At the DFT (PBE) level, F substituting for O in ZnCr2O4 (I41/amd) (1 in 16) (remark: doubtful: the moment doesn't fit the electron count, so bands are partly filled on this k-mesh) shows a net μ_spin per cell of 0.893 μB and a maximum spin magnetic moment on a single atom of 2.576 μB.
According to DFT (LDA), a neutral Ga vacancy (site 2 of 6) in Ga6N5P (Cm) (24-atom cell) (remark: doubtful: the moment doesn't fit the electron count, so bands are partly filled on this k-mesh) has a net μ_spin per cell of 1.959 μB and a maximum spin magnetic moment on a single atom of 0.408 μB.
At the MS2 level, the point defect Vac_{K}× in cubic F₆K₂Si (#225) (36-atom cell) shows a net μ_spin per cell of 1 μB and a maximum spin magnetic moment on a single atom of 0.035 μB.
According to DFT (PBEsol), the point defect Fe_{In} in InSb (1 in 16) has a net μ_spin per cell of 3 μB and a maximum spin magnetic moment on a single atom of 2.589 μB.